DFT results

an independent-particle absorption spectrum (r2SCAN+rVV10, shifted to HSE06's gap) predicts that Mg2SBr2 (P-3m1) (remark: by direct transitions alone, 0.30 eV above the indirect gap) has a photon energy at which absorption reaches 1 per μm of 5.25 eV.
HSE06 predicts that Ba2CaMoO6 (Fm-3m) has a calculated band gap of 3.48 eV.
a calculation of effective masses (r2SCAN on HSE06's structure, without spin-orbit coupling) predicts that trigonal HgAsO3 (P-31m) has a hole mass in the lightest direction of 0.37 mₑ, a hole mass in the heaviest direction of 1.95 mₑ, a holes' distance to the next band at their edge of 0.92 eV, an electrons' least distance to the next band, among the states near their edge of 3.77 eV and a holes' least distance to the next band, among the states near their edge of 0.74 eV.
strained cells' levels (r2SCAN, without spin-orbit coupling) predicts that hexagonal YHS (P-6m2) (temperature: 300, bands: hse06, carriers: holes, doping: 19) has a holes' deformation potential of 1.3 eV.
PBEsol, harmonic gives cubic WOs2Zn (Fm-3m) (element: Zn) a root-mean-square displacement of Zn along one axis at 298 K by PBEsol of 0.069 Å.
r2SCAN+rVV10 predicts that RbYHgS3 (P21/m) (remark: without LO-TO splitting) has a top optical phonon of 393 cm⁻¹.
PBEsol gives orthorhombic V2ReAl2Si4 (C222) an energy of formation of -0.48 eV per atom.
HSE06 gives monoclinic KI3Cl2 (P2/c) a calculated band gap of 1.97 eV.
r2SCAN+rVV10 predicts that orthorhombic InAl2As3 (Imm2) has a lowest optical vibration at Γ of 70 cm⁻¹ and a highest vibration at Γ, with the longitudinal shift of 384 cm⁻¹.
PBE0 predicts that Mg2ZnTeO6 (P1) has a calculated least direct gap of 5.33 eV.
r2SCAN+rVV10 gives the point defect v_{In}^0 in tetragonal Zr5InSb2 (I4/mcm) a change of the net moment by a vacancy of 1.3 μB.
HSE06 predicts that KAsTe2 (R-3m) has a calculated least direct gap of 1.62 eV.